Si dangling bond with N, N, O back bonds plus an extra SH, near the interface of Si4O5N2 and Si(001), 4.1 Å into the a-Si4O5N2 from interface 1; HSE06 (remark: one site in one model; the site was built around H, so may be tight; a lower structure may be missing; not checked against measurements); binding energy (positive if bound) relative to a free SH radical (charge 0 before and after): 1.13 eV; binding energy (positive if bound) relative to a free SH radical (Fermi level at the VBM of Si): 1.13 eV; binding energy (positive if bound) relative to a free SH radical (Fermi level at mid-gap of Si): 1.13 eV; binding energy (positive if bound) relative to a free SH radical (Fermi level at the CBM of Si): 1.13 eV
Si dangling bond (backed by two Si and one Ge) with added SH near the interface of SiO2 on Si0.5Ge0.5(001) strained to Si, d_int = 0.8 Å (in Si0.5Ge0.5, from interface #2); HSE06 (remark: one site in one model; the site was built around H, so may be tight; a lower structure may be missing; its depth differs with its charge; not checked against measurements); binding energy (positive if bound) relative to a free SH radical (charge 0 before and after): 2.34 eV; binding energy (positive if bound) relative to a free SH radical (Fermi level at the VBM of Si0.5Ge0.5): 2.34 eV; binding energy (positive if bound) relative to a free SH radical (Fermi level at mid-gap of Si0.5Ge0.5): 2.34 eV; binding energy (positive if bound) relative to a free SH radical (Fermi level at the CBM of Si0.5Ge0.5): 2.02 eV